| compound | symmetry | case | method | remark | result |
|---|---|---|---|---|---|
| MgCdSi2P4 | I-4 | Co on Mg's site | HSE | - | charge-state transition level (0/-) referenced to the VBM 1.79 eV; charge-state transition level (0/-) under the CBM 0.32 eV |
| Ba3Sr4O7 | Immm, orthorhombic | F_O defect, crystallographic position 4j, x/a = 0.5, y/b = 0, z/c = 0.07 | HSE | - | charge-state transition level (+/0) referenced to the VBM 3.86 eV; charge-state transition level (+/0) under the CBM 0.00 eV |
| Li2SrGeS4 | I-42m | Sr vacancy | r²SCAN with HSE06 band edges | further charges may be stable | charge-state transition level (-/2-) referenced to the VBM 0.90 eV; charge-state transition level (-/2-) under the CBM 2.35 eV |
| Zr3TiO8 | I-42m | Eu on Zr's site, site 2a at 0 0 0 | r²SCAN with HSE06 band edges | - | charge-state transition level (0/-) referenced to the VBM 0.12 eV; charge-state transition level (0/-) under the CBM 5.01 eV; charge-state transition level (-/2-) referenced to the VBM 3.65 eV; charge-state transition level (-/2-) under the CBM 1.47 eV |
| half-Heusler TmPtSb | - | Te_Sb defect | r²SCAN with HSE06 band edges | 4f levels left out | charge-state transition level (+/0) referenced to the VBM 0.61 eV; charge-state transition level (+/0) under the CBM 0.00 eV |
| orthorhombic diantimony triselenide | Pnma, orthorhombic | In_Sb defect, Wyckoff 4c, x = 0.36, y = 0.25, z = 0.96 | DD-RSH-CAM | further charges may be stable | charge-state transition level (0/2-) referenced to the VBM 1.20 eV; charge-state transition level (0/2-) under the CBM 0.18 eV |
| Sc2SeS2 | Immm, orthorhombic | F_Se defect | DD-RSH-CAM | - | charge-state transition level (+/0) referenced to the VBM 2.43 eV; charge-state transition level (+/0) under the CBM 0.02 eV |
| CuAlGeS4 | I-4, tetragonal | v_S defect | HSE | - | charge-state transition level (2+/0) referenced to the VBM 0.59 eV; charge-state transition level (2+/0) under the CBM 2.39 eV |
| CaZn(CO3)2 | R-3, rhombohedral | Al_Zn defect | HSE | further charges may be stable | charge-state transition level (+/0) referenced to the VBM 5.31 eV; charge-state transition level (+/0) under the CBM 0.87 eV; charge-state transition level (0/-) referenced to the VBM 5.60 eV; charge-state transition level (0/-) under the CBM 0.58 eV |
| alpha-Al2O3 | R-3c | Ti on Al's site | PBE0 | - | charge-state transition level (+/0) referenced to the VBM 4.45 eV; charge-state transition level (0/-) referenced to the VBM 6.63 eV |
| m-hafnium(IV) oxide | - | (S_O + Si_Hf) complex | HSE | the host may rearrange around S_O–Si_Hf(+8); S_O–Si_Hf(+8) may not be converged; S_O–Si_Hf(+4) has rearranged away from the named sites; a level of S_O–Si_Hf may be missing | charge-state transition level (8+/4+) referenced to the VBM 0.66 eV; charge-state transition level (8+/4+) under the CBM 5.02 eV |
| magnesium metasilicate perovskite | - | Mn_Mg defect | r²SCAN with HSE06 band edges | - | charge-state transition level (3+/2+) referenced to the VBM 0.20 eV; charge-state transition level (3+/2+) under the CBM 7.74 eV; charge-state transition level (2+/+) referenced to the VBM 1.75 eV; charge-state transition level (2+/+) under the CBM 6.18 eV; charge-state transition level (+/0) referenced to the VBM 2.77 eV; charge-state transition level (+/0) under the CBM 5.17 eV |
| CaZn3O4 | Cm, monoclinic | N_O defect, Wyckoff position 2a (0.31, 0, 0.29) | HSE | - | charge-state transition level (3+/2+) referenced to the VBM 0.96 eV; charge-state transition level (3+/2+) under the CBM 2.06 eV; charge-state transition level (2+/0) referenced to the VBM 1.04 eV; charge-state transition level (2+/0) under the CBM 1.98 eV; charge-state transition level (0/-) referenced to the VBM 1.64 eV; charge-state transition level (0/-) under the CBM 1.38 eV |
| Cd2Sn2SbP3 | C2, monoclinic | C_P defect, on the 2b lattice site at 0, 0.77, 0.5 | r²SCAN+rVV10 with HSE06 band edges | - | charge-state transition level (0/-) referenced to the VBM 0.03 eV; charge-state transition level (0/-) under the CBM 0.78 eV |
| ZnSb2O4 | P42/mbc | Al on Zn's site | r²SCAN with HSE06 band edges | - | charge-state transition level (+/0) referenced to the VBM 3.49 eV; charge-state transition level (+/0) under the CBM 0.14 eV |
| Bi3In5S12 | C2/m, monoclinic | In_i defect | r²SCAN with HSE06 band edges | further charges may be stable | charge-state transition level (3+/+) referenced to the VBM 1.17 eV; charge-state transition level (3+/+) under the CBM 0.91 eV |
| SbSe2 | C2/m, monoclinic | H_i defect | r²SCAN+rVV10 with HSE06 band edges | - | charge-state transition level (+/-) referenced to the VBM 0.56 eV; charge-state transition level (+/-) under the CBM 0.66 eV |
| Zn2AlO2N | Cmc21, orthorhombic | Li_Zn defect | DD-RSH-CAM | further charges may be stable | charge-state transition level (0/-) referenced to the VBM 2.37 eV; charge-state transition level (0/-) under the CBM 2.04 eV |
| molybdic anhydride (MoO3) | P63/m, hexagonal | Nb_Mo defect | r²SCAN with HSE06 band edges | - | charge-state transition level (2+/+) referenced to the VBM 1.19 eV; charge-state transition level (2+/+) under the CBM 3.13 eV; charge-state transition level (+/0) referenced to the VBM 1.65 eV; charge-state transition level (+/0) under the CBM 2.67 eV; charge-state transition level (0/-) referenced to the VBM 1.69 eV; charge-state transition level (0/-) under the CBM 2.63 eV |
| Cu2ScInO4 | P-3m1, trigonal | Mg_Cu defect | HSE | further charges may be stable | charge-state transition level (+/0) referenced to the VBM 2.04 eV; charge-state transition level (+/0) under the CBM 0.07 eV |
| InSiSe3 | P-31m, trigonal | H_i defect | DD-RSH-CAM | - | charge-state transition level (+/-) referenced to the VBM 1.64 eV; charge-state transition level (+/-) under the CBM 0.27 eV |
| Cd3Te2Se | Cc | Te vacancy, site 4a at 0.38 0.25 0.64 | r²SCAN+rVV10 with HSE06 band edges | further charges may be stable | charge-state transition level (2+/0) referenced to the VBM 0.80 eV; charge-state transition level (2+/0) under the CBM 0.66 eV |
| AgAsTeO6 | P-31c, trigonal | N_O defect | HSE | - | charge-state transition level (0/-) referenced to the VBM 1.06 eV; charge-state transition level (0/-) under the CBM 1.05 eV |
| BaAsSe3 | P21/c, monoclinic | I_Se defect, Wyckoff position 4e at (0.36, 0.5, 0.27) | DD-RSH-CAM | - | charge-state transition level (+/0) referenced to the VBM 1.64 eV; charge-state transition level (+/0) under the CBM 1.22 eV; charge-state transition level (0/-) referenced to the VBM 1.68 eV; charge-state transition level (0/-) under the CBM 1.18 eV |
| SrCa2P2 | P-3m1, trigonal | Sr_i defect | HSE | further charges may be stable | charge-state transition level (2+/+) referenced to the VBM 2.07 eV; charge-state transition level (2+/+) under the CBM 0.25 eV; charge-state transition level (+/0) referenced to the VBM 2.26 eV; charge-state transition level (+/0) under the CBM 0.06 eV |
| BiSiTe3 | R-3 | N on Te's site | HSE | - | charge-state transition level (0/-) referenced to the VBM 0.02 eV; charge-state transition level (0/-) under the CBM 1.22 eV |
| BaWTeO5F2 | P21/c, monoclinic | Sb_Te defect | r²SCAN with HSE06 band edges | - | charge-state transition level (+/-) referenced to the VBM 2.16 eV; charge-state transition level (+/-) under the CBM 2.38 eV |
| BeGeN2 | I-42d, tetragonal | v_Be defect | HSE | - | charge-state transition level (3+/2+) referenced to the VBM 0.01 eV; charge-state transition level (3+/2+) under the CBM 4.45 eV; charge-state transition level (2+/+) referenced to the VBM 0.93 eV; charge-state transition level (2+/+) under the CBM 3.53 eV; charge-state transition level (+/0) referenced to the VBM 0.99 eV; charge-state transition level (+/0) under the CBM 3.47 eV |
| ScPSe3S | P-1, triclinic | v_S defect | HSE | further charges may be stable | charge-state transition level (2+/0) referenced to the VBM 0.30 eV; charge-state transition level (2+/0) under the CBM 1.70 eV |
| Cd2ZnO3 | Imm2, orthorhombic | v_O defect, on the 2b lattice site at 0, 0.5, 0.72 | HSE | further charges may be stable | charge-state transition level (2+/+) referenced to the VBM 1.22 eV; charge-state transition level (2+/+) under the CBM 0.04 eV; charge-state transition level (+/0) referenced to the VBM 1.25 eV; charge-state transition level (+/0) under the CBM 0.01 eV |
| Ba4TiN4 | P-1, triclinic | K_Ba defect, 2i position, fractional coordinates 0.25, 0.73, 0.46 | DD-RSH-CAM | further charges may be stable | charge-state transition level (2+/-) referenced to the VBM 0.25 eV; charge-state transition level (2+/-) under the CBM 1.66 eV |
| LiSbF6 | R-3 | Si on Sb's site | DD-RSH-CAM | - | charge-state transition level (+/0) referenced to the VBM 5.35 eV; charge-state transition level (+/0) under the CBM 7.29 eV; charge-state transition level (0/-) referenced to the VBM 5.59 eV; charge-state transition level (0/-) under the CBM 7.05 eV |